DFT results

r2SCAN on r2SCAN+rVV10 geometries run on clean InAs(110) slab, surface As atom (bonded to 3 In, and to Si of the adsorbate; 0.4 Å below the adsorbate-free surface's top heavy atom) beside the adsorbed product of the step SiH3(NiPr2) → SiH3* + NiPr2*, 0.64 nm⁻² coverage (remark: the product may have lower forms) finished: ground-state Bader charge of As = -0.97 e, net Bader charge of the core-ionized arsenic atom, core-hole charge included = -0.98 e
DFT-HSE06 run on c-In2O3, Mg_In–V_In center, In sites with 6 O ligands, mean bond length 2.18 Å, and 6 O ligands, mean bond length 2.19 Å, net spin moment 0 μB when the charge is -2 and 1 μB when it is -3, metastable geometry at charge -2 (remark: one charge is never the lowest (negative U); the pair isn't bound at some charges) finished: (−2/−3) defect level above the top of the valence band = 2.26 eV, (−2/−3) defect level below the bottom of the conduction band = 0.34 eV
DFT-PBEsol run on alpha-cristobalite SiO2 (101) surface carrying 4.9 × 10¹⁴ single silanols/cm², band of the Si-O stretch of OH bonded to Hf and Si (one mode per cell) at the reacting site after the step O-HfCl2(OH)* + H2O → O-HfCl(OH)2* + HCl (earlier: HfCl4 binds at O-H and loses Cl as HCl, then H2O replaces the grafted group's Cl with OH, releasing HCl), computational cell 1.6 nm² in area (remark: the product may have lower forms) finished: mean internuclear distance r of the bonds taking part in the stretch = 1.680 angstrom
DFT-HSE06 run on α-Al2O3, Hf_Al–O_i center, charge 0, spin 1/2, about C1 symmetry, nucleus: Al with 7 O at 1.88 to 2.12 Å, 1.98 Å from the atom with the most spin (remark: this charge is never the stable one; the sign means little, as η is near 1) finished: ²⁷Al quadrupolar coupling constant = -2.30 MHz, quadrupole asymmetry parameter = 0.92
LAK on r2SCAN geometries run on amorphous In-Ga-Zn oxide (In:Ga:Zn = 2:3:1), 36 Ga atoms, defect-free, quenched sample 7 (remark: such values missed their lab check; a learned potential made the glass) finished: mean absolute ⁷¹Ga quadrupolar coupling constant C_Q over all sites = 17.8 MHz, mean absolute ⁷¹Ga C_Q of the 28 GaO4 sites = 16.7 MHz, mean absolute ⁷¹Ga C_Q of the 8 GaO5 sites = 21.5 MHz
HSE06 ΔSCF on r2SCAN+rVV10 geometries run on clean monoclinic HfO2(001) surface, N atom (bonded to 2 H and N, and to Hf of the surface; donating an H bond to O; one of 2 alike) of intact adsorbed N2H4, 0.95 nm⁻² coverage (remark: its lab check passed, but had no case like this; the surface is metastable, as it has a lower form) finished: binding energy Eb of the nitrogen 1s level with respect to the vacuum level of the surface without adsorbates (calibrated to one measured line) = 407.09 eV
optB88-vdW//rev-vdW-DF2 run on the reaction CH2CHCH* → C2H2* + CH2* on Co/Si-terminated CoSi2(110) (remark: not checked against measurements) finished: ΔEr (each adsorbed species calculated separately) = 0.00 eV
HISS run on wurtzite BeO, V_O, net spin moment: 1 μB for charge -1, 0 μB for charge -2 (remark: one charge is never the lowest (negative U); such values missed their lab check) finished: vertical photoionisation energy for electron release from charge state -2 = 3.78 eV, vertical luminescence energy for valence-band hole capture, initial defect charge -2 = 7.06 eV
PBE0-D3(BJ)/SMD//B3LYP-D4 run on aqueous cleavage of the Si-N bond of Si(OSi(OH)3)(OH)2-NHSiH3 (a cluster model of nitride with silica on it) by H2F3⁻, microsolvated by 3 extra waters, 1 mol/L etchant, associative route (remark: this method missed its lab check; ωB97M-V's Si-N barriers are far below those from measured etch rates) finished: ΔG‡(25 °C, largest rise from reactants or any earlier minimum) = 36.1 kJ/mol, log10 of the reaction rate per bond in 1/s from the Eyring equation at 25 °C with 1 M etchant = 6.5
r2SCAN with a full core hole run on a-InGaZnO4 cooled at a rate of 3 × 10¹² K/s, O atom (neighbours Ga at 1.85 Å (which has 4 O), In at 2.12 Å (6 O), Zn at 2.13 Å (4 O), In at 2.52 Å (6 O)), undefected host, quenched structure no. 8, broadening width 1 eV, energies corrected to reproduce the experimental peak in ZnO (remark: such values missed their lab check; a learned potential made the glass) finished: onset energy of the oxygen K-edge NEXAFS spectrum at the 0.25 Mb level = 531.74 eV, O K-edge XAS centroid (528–548 eV) = 538.34 eV, location of the 1st of 3 maxima in the O K-edge absorption cross-section = 533.5 eV, O K-edge absorption peak energy (2nd of 3 peaks) = 537.3 eV, O K-edge XANES peak position (peak 3 of 3) = 538.7 eV
rev-vdW-DF2 run on HCl adsorbed on Si-terminated tetragonal WSi2(112) precovered with 8.0 Cl per nm², 1.24 nm² cell (remark: the surface itself rearranges; the layer rearranges into a lower form than its reference; the layer has a lower arrangement that the search missed; may include a further rebuilding of the surface) finished: Bader net charge Q_ads = -0.01 e, adsorption-induced work function change = 0.11 eV, harmonic ν_max of the adsorbate = 2739 cm⁻¹
DFT-r2SCAN run on amorphous indium zinc oxide with an atomic In:Zn ratio of 1:2, O atom (bonded to 1 In and 3 Zn; 3.84 Å from the defect) at interstitial H (charge -1; as a hydroxyl; nearest metals Zn at 2.4 Å, In at 2.5 Å, Zn at 2.6 Å, In at 2.7 Å and Zn at 2.7 Å) (remark: not checked against measurements; a learned potential made the glass; it may ionize in a larger cell; metals trap two of the electrons, and in HSE06 such forms are almost never as stable as charge +1; without the cell's charged background, about 0.2 eV higher per unit of positive charge; with the core hole its sign may differ) finished: O 1s binding energy shift in the initial-state approximation, relative to the O mean in the pristine film = 0.18 eV, initial-state O 1s core-level shift (CLS) from the same atom's binding energy in the pristine structure = 0.01 eV